β-Ga2O3 [C2/m, No. 12], N_i, spin magnetic moments of 1 and 0 μB in charge states 0 and -1, respectively, metastable in charge state 0
functional: HISS
remark: the host also self-traps holes; such values missed their lab check
vertical emission energy if radiative (hole capture at charge -1): 1.59 eV
vertical photoionization energy (hole release from charge 0): 5.10 eV

monoclinic ZrO2, Mo_Zr, spin state with total moment 0 μB for defect charge +2 and 1 μB for defect charge +1
functional: HSE06
remark: the host also self-traps holes; such energies were too low in their lab check
vertical emission energy if radiative (hole capture at charge +1): 1.20 eV
vertical photoionization energy (hole release from charge +2): 3.09 eV

zinc-blende SiGe, vanadium interstitial, ordered alloy, total magnetic moment 2 μB for q = +1 and 1 μB for q = 0, metastable configuration for q = +1
functional: r2SCAN
remark: the spin is unsure; such energies were too low in their lab check
vertical emission energy if radiative (electron capture at charge +1): 0.15 eV
vertical photoionization energy (electron release from charge 0): 0.32 eV
vertical emission energy if radiative (hole capture at charge 0): 0.45 eV
vertical photoionization energy (hole release from charge +1): 0.62 eV

GaAs, Ir_i, spin state with total moment 1 μB for defect charge +2 and 2 μB for defect charge +1
functional: DD-r2SCAN
remark: the spin is unsure; such values missed their lab check
vertical emission energy if radiative (electron capture at charge +2): 1.06 eV
vertical photoionization energy (electron release from charge +1): 1.26 eV
vertical emission energy if radiative (hole capture at charge +1): 0.09 eV
vertical photoionization energy (hole release from charge +2): 0.29 eV

diamond (C), Os_C, spin state with total moment 1 μB for defect charge +1 and 0 μB for defect charge 0
functional: r2SCAN
remark: one charge would lose its carrier to a band; such energies were too low in their lab check
vertical emission energy if radiative (electron capture at charge +1): 4.33 eV

alpha-Al2O3 [R-3c, No. 167], C_i, spin state with total moment 1 μB for defect charge +3 and 0 μB for defect charge +2
functional: r2SCAN
remark: the same atoms are lower as another defect; such energies were too low in their lab check
vertical emission energy if radiative (electron capture at charge +3): 2.85 eV
vertical photoionization energy (hole release from charge +3): 4.30 eV

bixbyite In2O3 [Ia-3], P on O's site, net spin 1 μB at charge +2 and 0 μB at charge +1
functional: HSE06
remark: it has rearranged away from the named sites; one charge is never the lowest (negative U); the host also self-traps holes; such energies were too low in their lab check
vertical emission energy if radiative (hole capture at charge +1): 0.74 eV
vertical photoionization energy (hole release from charge +2): 2.39 eV

monoclinic HfO2 [P21/c], Sr on Hf's site next to interstitial H, net spin 1 μB at charge -2 and 0 μB at charge -3
functional: DD-r2SCAN
remark: one charge is never the lowest (negative U); the pair isn't bound at some charges; the host also self-traps holes; such values missed their lab check
vertical emission energy if radiative (hole capture at charge -3): 1.58 eV
vertical photoionization energy (hole release from charge -2): 5.60 eV